TPSS predicts that a neutral missing potassium atom (VK) (16-fold site) in orthorhombic KGa3 (F222) (24-atom supercell) has a calculated largest energy gap near the Fermi level of 0.221 eV and a calculated energy gap between occupied and unoccupied states of 0.000 eV.

r²SCAN-L gives a phosphorus dopant on a sulfur site (PS) (site 2 of 5) in monoclinic TaW3S5Te3 (Pm) (1 of 10 replaced) an electronic density of states near the Fermi level (within about 0.4 eV) of 0.380 states/eV per atom.

r²SCAN gives Fe4Ir4Mn4AlGa3 (P-43m) a cell volume per atom of 13.5 Å3/atom.

PBEsol gives the (010) surface plane of monoclinic CoAl2Si2 (C2/m) (film 5.5 angstroms in thickness) an electronic density of states near the Fermi level (within about 0.2 eV) of 0.409 states/eV per atom.

r²SCAN predicts that neutral interstitial arsenic (As_i) in monoclinic Al4PAs3 (Pm) (32-atom supercell) has a total spin magnetic moment of the cell of 1 μB and a largest local spin magnetic moment μ_spin of 0.199 μB.

LDA predicts that the (11-20) surface plane of rhombohedral Ti2SnN (R3m) (film 6.1 angstroms in thickness) (remark: doubtful: it includes the strain energy of another functional's geometry) has a surface energy of 1.92 J m⁻².

rMS-RPBEl gives As substituting for Se in Sn3SeTe2 (P-3m1) (1 in 4) (remark: doubtful: it includes the strain energy of another functional's geometry) a substitutional energy of 0.59 eV.

LDA predicts that trigonal Pb5CdS6 (P-3m1) has a harmonic mean of the directional hole effective masses of 0.206 m_e.